Computed values

CoNi2Zn [P4mm] by PBEsol+SOC => density of states within about 0.2 eV of the Fermi level 0.898 states/eV per atom, largest spin moment on one atom 1.455 μB, largest orbital moment on one atom, in size 0.068 μB
trinickel silicide [Fm-3m] by RPA@PBEsol (remark: doubtful: it includes the strain energy of another functional's geometry) => formation energy -0.31 eV/atom [measured: Ni3Si (Pm-3m): formation enthalpy = -149 kJ/mol (298 K)]
Ge7Si [P-4m2], uniaxially strained by -1% along [100] by PET-OMAD-S (machine-learned potential) => energy relative to the unstrained cell 0.763 meV/atom, uniaxial stress, positive in tension -1.107 GPa
C10H15N3O8 [P1], at 4 GPa by HSE06+D3 => calculated band gap 5.58 eV
Sb2O3 [P21/m] by MN12-SX => calculated band gap 3.90 eV [measured: Sb2O3 (phase not stated): band gap = 4.2 eV]
Mg3Pb3Cu4In4 [C2/m], C2/m order with 75% unlike pairs by DFT-LDA => calculated band gap 0.00 eV
AuBiCo6In4 [P3m1] by GGA-PBEsol => density of states within about 0.4 eV of the Fermi level 1.115 states/eV per atom, spin polarisation near the Fermi level -53.46 %, largest spin moment on one atom 1.776 μB
Cr3Ge2W3 [R32] by GGA-PBEsol (remark: without LO-TO splitting) => highest zone-center phonon 300 cm-1